Calculated properties

With HISS, we obtain for an O vacancy near the interface of amorphous Hf0.5Zr0.5O2 on amorphous SiO2 (2.7 Å into the amorphous Hf0.5Zr0.5O2 from interface 1, at a site bonded to 2 Hf + 1 Zr) (remark: one site in one model; the glass itself may hold the carrier; includes a wider rearrangement of the stack; not converged with the cell's size; a lower structure may be missing; the same calculation in HSE06 missed its lab check) a thermodynamic charge-state transition energy (+2/0) measured from the valence band top of amorphous Hf0.5Zr0.5O2 of 5.17 eV.